Calculated properties

Compound, Symmetry, Case, Functional, Remark, Result
trigonal Ti₅NbAl₂C₄ (titanium niobium aluminum carbide), P3m1, -, r2SCAN+D3(BJ), -, "near-Fermi-level density of states (DOS, window half-width ≈ 0.4 eV) 0.315 states/eV per atom"
tetragonal NpOs₂Si₂ (neptunium osmium silicide), I4/mmm, "(100) surface plane, slab thickness = 4.1 Å", DFT-PBEsol, doubtful, average distance from each atom to its closest neighbor 2.400 Å; shortest interatomic contact 2.390 Å
rhombohedral YMn₂Si (yttrium manganese silicide), R3m, -, DFT-PBEsol, -, lattice constant a 3.846 Å; unit cell dimension c 15.13 Å; volumetric mass density 5.831 g/cc; average distance from each atom to its closest neighbor 2.450 Å; shortest interatomic contact 2.251 Å
tetragonal Mg₃Au₂In intermetallic, P4/mmm, "(110) surface plane, slab thickness = 9.4 Å", DFT-r2SCAN, doubtful, work function φ 4.09 eV
tetragonal Ba₂AgZn₇ intermetallic, P4̄m2, "Au(Zn) (site 3 of 5), 1 out of 28", optB88-vdW, doubtful: it includes the strain energy of another functional's geometry, energy of substitution -0.79 eV
tetragonal Pt₅InBi intermetallic, P4/mmm, "V(Pt)⁰ (10-fold site), 28 atoms per supercell, pure elements as reference", WC, doubtful: it includes the strain energy of another functional's geometry, formation enthalpy 0.66 eV
tetragonal CrPt₂Au intermetallic, P4/mmm, "Cu(Pt), 1 out of 16", BEEF-vdW, doubtful: it includes the strain energy of another functional's geometry, energy of substitution 0.24 eV
orthorhombic La₂InGe (lanthanum indium germanide), Amm2, -, MACE-MPA-0 (machine-learned potential), -, volume 29.8 Å3/atom
CaNbVO6, Cm, -, DFT-HSE06, doubtful: the cell and its end members may not have kept one structure, mixing energy relative to CaV₂O₆ and CaNb₂O₆ in the C2/m structure 34.18 meV/atom
hexagonal ScTiIr intermetallic, P6̄2m, -, PBEsol+DMFT, -, max. long-lived d moment (PM state) 0.198 Bohr magnetons; highest instantaneous on-site magnetic moment of the d electrons 1.622 Bohr magnetons; quasiparticle mass enhancement factor m*/mb 1.103
Ag2In3, P4/mbm, "(100) surface, 7.5 Å film", vdW-DF-cx, doubtful: it includes the strain energy of another functional's geometry, specific surface energy 0.71 J/m2
orthorhombic YB (yttrium boride), Cmcm, "(100) surface plane, slab thickness = 3.5 Å", HISS, doubtful, "near-Fermi-level density of states (DOS, window half-width ≈ 0.2 eV) 0.326 states/eV per atom"